monoclinic zirconium oxide (space group P2_1/c, monoclinic), interstitial Pd (Pd_{i}) diffusion, path: the lowest for long-range travel within one plane, charge +2 | r2SCAN (remark: a rival form or path lies close; it may have changed its form; not checked against measurements) | migration energy at +2% biaxial strain in the (001) plane: 3.671 eV